1. amorphous In-Ga-Zn oxide (In:Ga:Zn = 5:1:6), Zn atom (bonded to 4 O at 1.94 to 2.12 Å), defect-free, quenched sample 4: r2SCAN with semicore states (remark: such values missed their lab check; a learned potential made the glass) ⁶⁷Zn NMR quadrupolar coupling parameter C_Q 27.5 MHz
2. the gas-phase ligand exchange TaBr5 + AlI3 → TaBr4I + AlBrI2: collision-limit rate theory on ωB97M-V//ωB97X-D3(BJ) (remark: not checked against measurements; no saddle was found, and the real rate may be far lower) upper limit to log₁₀ k at 100 °C (high-pressure limit, k in cm³ molecule⁻¹ s⁻¹) -9.9, upper limit to log₁₀ k at 200 °C (high-pressure limit, k in cm³ molecule⁻¹ s⁻¹) -9.9, upper limit to log₁₀ k at 300 °C (high-pressure limit, k in cm³ molecule⁻¹ s⁻¹) -9.8, upper limit to log₁₀ k at 400 °C (high-pressure limit, k in cm³ molecule⁻¹ s⁻¹) -9.8
3. monoclinic ZrO2 (P21/c), interstitial F next to interstitial H, charge -1, spin 1/2, about C1 symmetry, nucleus: O with 4 Zr at 2.15 to 2.28 Å, 2.17 Å from the atom with the most spin: DD-PBE0 on HSE06 geometries (remark: this charge is never the stable one) isotropic hyperfine interaction with the oxygen-17 nucleus 0.81 MHz, anisotropic ¹⁷O hyperfine coupling constant b (A∥ = a + 2b) -6.14 MHz, ¹⁷O C$_Q$ 0.34 MHz, Voronoi atomic spin population ρ 0.068 electrons
4. monoclinic HfO$_2$, carbon in an interstitial position ($\mathrm{C_{i}}$), net spin 1 μB at charge +3 and 0 μB at charge +2, in a metastable form at charge +3: DFT-r2SCAN (remark: one charge is never the lowest (negative U)) total mass-weighted distortion ΔQ (+3/+2) 2.81 amu^½ Å, maximum atomic displacement between charge states +3 and +2 0.15 Å
5. HfZrO4 (Pc), Cu on Hf's site, net spin 1 μB at charge -2 and 0 μB at charge -3: DFT-r2SCAN (remark: this method missed its lab check) transition level ε(2-/3-) measured from the VBM 3.08 eV, transition level ε(2-/3-) measured down from the CBM 1.38 eV
6. Heusler SnNi$_2$Li, r2SCAN structure: PBEsol + Boltzmann transport with a constant mean free path (remark: the same calculation in r2SCAN missed its lab check; the lattice has imaginary phonons at 295 K in one or more functionals) apparent carrier concentration from the magnitude of the mean Hall coefficient at 295 K 66.9 ×10²² cm⁻³, 295 K Hall mobility per nm of MFP 0.128 cm² V⁻¹ s⁻¹
7. a 2-atom Mo cluster on Si(110), with one H on each top Si atom, lowest form found, including any reaction with the surface: rev-vdW-DF2 (remark: the same calculation in r2SCAN+rVV10 missed its lab check; it reacts with the surface, and a lower structure may well be missing) energy per atom to break the cluster up completely into isolated adatoms on the surface 0.41 eV, formation energy per atom with respect to bulk metal 2.66 eV, mean adsorption energy per atom relative to free atoms (positive = exothermic) 4.10 eV
8. reaction Zr(Cp)* + H* → Zr* + CpH* on Si-terminated ZrSi2(021) (axes c < a < b): r2SCAN+rVV10//rev-vdW-DF2 (remark: the same calculation in rev-vdW-DF2 missed its lab check; only an estimate, as no saddle converged) barrier height from the separately adsorbed reactants 3.79 eV
9. L12 Ni$_3$Ge (Pm$\bar{3}$m), r2SCAN structure: DFT-HSE06 ρ₀λ figure of merit in the constant-mean-free-path approximation 35.0 ×10⁻¹⁶ Ω m²
10. Cu(111) + 6.1 Cl/nm² (adsorbed on the bare surface), reaction 1/2 Cl2(g) → Cl(surface), 0.66 nm² cell: rev-vdW-DF2//r2SCAN+rVV10 (remark: r2SCAN+rVV10 missed its lab check) average ΔE of reaction over the coverage range from zero to the present coverage -1.96 eV, mean reaction energy between 4.6 nm⁻² and this coverage -2.00 eV
11. gaseous Rh(hfac), name: (hexafluoroacetylacetonato)rhodium: ωB97X-D3(BJ) (remark: a ground state's spin is unsure) Hirshfeld partial charge on rhodium 0.43 e, Hirshfeld charge on the hexafluoroacetylacetonato ligand -0.43 e, net Hirshfeld spin population at the Rh site 1.87, Hirshfeld spin population on the hexafluoroacetylacetonato ligand 0.13
12. clean α-Al$_2$O$_3$(0001) slab, surface Al atom (bonded to 3 O, and to Cl of the adsorbate; 0.2 Å above the adsorbate-free surface's top heavy atom) beside intact adsorbed Cl2, coverage 0.73 per nm²: r2SCAN ΔSCF on r2SCAN+rVV10 geometries (remark: its lab check passed, but had no case like this; at best metastable, as a reacted form is lower) Al 2p3/2 core-level shift with respect to the substrate line 0.22 eV, Al 2p3/2 CLS in the initial-state approximation, relative to the substrate peak -0.03 eV, final-state term of ΔE$_B$(Al 2p3/2) relative to the substrate peak 0.25 eV
13. Zn substituting for Mo at the (112)[1-10] symmetric tilt grain boundary in C11b MoSi2, one solute atom per 0.82 nm²: RPBE (remark: not checked against measurements) solute-induced change in the work of separation per solute atom in the Rice-Wang model, lowest-energy site on either fracture surface (negative = embrittling) -2.09 eV
14. Rh(111) (clean surface), C atom (bonded to 3 H and N; one of 3 alike) of intact adsorbed NMe3, coverage 1.01 per nm²: r2SCAN ΔSCF on r2SCAN+rVV10 geometries (remark: not checked against measurements) core-level C 1s binding-energy shift (relative to C bonded to 3 H and N in gaseous NMe3, after adding the adsorbate-free surface's work function) -0.63 eV, initial-state part of the C 1s shift (relative to C bonded to 3 H and N in gaseous NMe3, after adding the adsorbate-free surface's work function) 1.84 eV, final-state (screening) part of the C 1s shift (relative to C bonded to 3 H and N in gaseous NMe3, after adding the adsorbate-free surface's work function) -2.47 eV
15. Si$_2$Cl$_6$* → SiCl$_2$SiCl$_3$* + Cl* on the Si-terminated C54-TiSi$_2$(111) surface: harmonic transition-state theory on r2SCAN+rVV10//rev-vdW-DF2 (remark: the same calculation in rev-vdW-DF2 missed its lab check on barriers) log10 of the forward rate constant in s⁻¹ at 200 °C 6.6, log10 of the forward rate constant in s⁻¹ at 300 °C 7.6, log10 of the forward rate constant in s⁻¹ at 400 °C 8.3, log10 of the backward rate constant in site⁻¹ s⁻¹ at 300 °C and unit coverages 0.2, log10 of the reaction probability per gas-surface collision at 300 °C -5.5
16. R3m-phase InGaZnO$_4$ doped on the In site at Si/(Si + In) = 11.1 at.% (1.4×10²¹ Si atoms/cm³), crystal with Ga and Zn in separate layers, periodic array of neutral dopants, at the undoped r2SCAN lattice, no spin-orbit coupling: TASK on r2SCAN geometries (remark: the same calculation in HSE06 missed its lab check) calculated band gap change of the undoped host at the same electron concentration in a jellium background -0.034 eV, absorption-edge upshift ΔE (undoped host + jellium, same electron concentration n) 1.243 eV, m*$_e$,opt of the undoped host at matched carrier density with jellium compensation 0.473 m_e, unscreened Drude plasma energy with the dopants replaced by jellium at the same free-electron density 1.99 eV